First-principles data

formula  space group  system  method  remark  result
Mo4S5Se3  P3m1  -  vdW-DF-cx  -  calculated gap between filled and empty levels 0.074 eV
Ag2CdGeS4  Pmn21  point defect Bi_Cd, 1 of 4 replaced  DD-RSH-CAM  -  calculated gap between filled and empty levels 1.196 eV; net spin moment of the cell 1 μB; largest spin moment on one atom 0.304 μB
Sr2PtH4  I4/mmm  Co substituting for Pt, 1 in 5  GGA-PBEsol  -  calculated gap between filled and empty levels 0.291 eV
indium gallium antimonide (In2Ga3Sb5)  F222  point defect Cd_Ga (site 2 of 2), 1 of 9 replaced  PBEsol+D3  -  calculated gap between filled and empty levels 0.000 eV
HfSnS3Se  Imm2  point defect P_S (site 1 of 3), 1 of 12 replaced  r²SCAN  -  calculated gap between filled and empty levels 0.000 eV
HfFeZn4 intermetallic  F-43m  point defect Ta_Hf, 1 of 4 replaced  HSEsol  doubtful: the moment doesn't fit the electron count, so bands are partly filled on this k-mesh  calculated gap between filled and empty levels 0.000 eV; net spin moment of the cell 7.75 μB; largest spin moment on one atom 3.050 μB
tin chromium telluride (SnCr2Te4)  I41/amd  -  AM05  -  calculated gap between filled and empty levels 0.000 eV
In6N3PAs2  Cm  point defect O_N (site 2 of 3), 1 of 9 replaced  HSE  -  calculated gap between filled and empty levels 0.000 eV
In6NP4As  P3m1  Ge substituting for In (site 2 of 6), 1 in 18  r2SCAN+D3(BJ)-ATM  -  calculated gap between filled and empty levels 0.000 eV
6H-zinc monosulfide  -  point defect Si_S (site 1 of 3), 1 of 24 replaced  HSE  -  calculated gap between filled and empty levels 0.000 eV
Ba5Pd2Sn intermetallic  Fmmm  -  MS1  -  calculated gap between filled and empty levels 0.000 eV
indium aluminum arsenide (In7AlAs8)  I-4m2  point defect V_In^{×} (site 1 of 3), supercell of 32 atoms  PBEsol+D3  -  calculated gap between filled and empty levels 0.000 eV
barium magnesium antimonide (BaMg2Sb2)  C2/c  point defect Mg_Sb^{×}, supercell of 40 atoms  GGA-PBEsol  -  calculated gap between filled and empty levels 0.000 eV
hexagonal WSi2  P6222  K substituting for W, 1 in 9  HSE  -  calculated gap between filled and empty levels 0.000 eV
Ga8P2As3Sb3  P3m1  neutral Sb interstitial, 48-atom cell  GGA-PBEsol  -  calculated gap between filled and empty levels 0.000 eV
barium zirconium sulfide (Ba6ZrS8)  Fm-3m  point defect V_S^{×} (6-fold site), supercell of 30 atoms  r²SCAN  -  calculated gap between filled and empty levels 0.000 eV
In2PSb  Pm  point defect Al_In (site 4 of 6), 1 of 12 replaced  mBEEF  -  calculated gap between filled and empty levels 0.038 eV
Sr2SnO4  Cmce  Rb substituting for Sr, 1 in 8  GGA-PBEsol  -  calculated gap between filled and empty levels 0.243 eV
Pd3AgS4  P42/m  N substituting for S, 1 in 16  HSE  -  calculated gap between filled and empty levels 0.000 eV
titanium disulphide  I41/amd  point defect C_S, 1 of 16 replaced  HSE  -  calculated gap between filled and empty levels 0.000 eV
zinc-blende mercury(II) selenide  F-43m  point defect Mn_Hg, 1 of 16 replaced  HSE  doubtful: the moment doesn't fit the electron count, so bands are partly filled on this k-mesh  calculated gap between filled and empty levels 0.000 eV; net spin moment of the cell 4.75 μB; largest spin moment on one atom 4.553 μB
barium calcium gold arsenide (BaCaAu2As2)  P-3m1  point defect Ca_Ba^{×}, supercell of 24 atoms  r²SCAN  -  calculated gap between filled and empty levels 0.000 eV
hexagonal molybdenum(IV) telluride  -  point defect Cu_Mo, 1 of 8 replaced  DFT-LDA  -  calculated gap between filled and empty levels 0.000 eV
indium aluminum antimonide (InAl6Sb7)  R3m  point defect V_Sb^{×} (site 6 of 7), supercell of 42 atoms  DFT-LDA  -  calculated gap between filled and empty levels 0.000 eV
WMo3Se3Te5  P1  neutral Te vacancy (site 5 of 5), 24-atom cell  MS1  -  calculated gap between filled and empty levels 0.168 eV
vanadium trifluoride oxide  -  point defect Va_O^{×} in a sheet, supercell of 40 atoms  HISS  -  calculated gap between filled and empty levels 3.208 eV; net spin moment of the cell 2 μB
tetradymite-type Bi2Te2Se  R-3m  Si substituting for Se, 1 in 7  rVV10  -  calculated gap between filled and empty levels 0.000 eV
C2A  Ima2  point defect Ag_Al (6-fold site), doped with 12.5% silver  HISS  -  calculated gap between filled and empty levels 3.330 eV
dirubidium rhodizonate  C2/m  -  DSH  -  calculated gap between filled and empty levels 2.893 eV
AgInSe2  R-3m  As substituting for Ag, 1 in 13  GGA-PBEsol  -  calculated gap between filled and empty levels 0.000 eV
ZrSiO4  I41/amd  Ir substituting for Zr, 1 in 6  DD-r2SCANH  -  calculated gap between filled and empty levels 3.343 eV; net spin moment of the cell 1 μB; largest spin moment on one atom 0.725 μB
SnSSe  R3m  neutral S vacancy (site 1 of 2), 24-atom cell  vdW-DF-C09  -  calculated gap between filled and empty levels 0.000 eV